First-principles data

PBE+D3(BJ) predicts that a nanosheet of Ni2 Se1 Te1 [P4mm] (1 layer) (remark: doubtful) has a WF of 4.99 eV.
LDA predicts that a (001)-cut slab of Ag1 Cu1 (about 9 Å thick) has a WF of 4.64 eV.
r²SCAN+D3(BJ) gives a nanosheet of Mo1 Te4 W1 [Pmn21] (1 layer) a WF of 4.62 eV.
r2SCAN gives a (001)-oriented surface of Mo1 Si6 W2 [Immm] (9.7 Å film) a WF of 4.98 eV.